## Cr3C2 (Pnma)
r²SCAN results
longest distance from Cr to its first shell of neighbours: 2.107 Å

## orthorhombic CrFeH (chromium iron hydride) (Pmma, no. 51), (100) plane strained biaxially by -0.75%
r²SCAN results
longest distance from Cr to its first shell of neighbours: 1.850 Å
strain normal to the (100) plane: 0.455 %

## orthorhombic CrMoAs2 (chromium molybdenum arsenide) (Pmc2_1, no. 26), at 4 GPa
r²SCAN results
longest distance from Cr to its first shell of neighbours: 2.523 Å
change in volume: -2.174 %

## monoclinic AgCrP2S6 (P2/c, no. 13), -1.2% uniaxial strain parallel to [001]
r²SCAN+rVV10 results
remark: not the ground state
longest distance from Cr to its first shell of neighbours: 2.438 Å
mean transverse strain: 0.271 %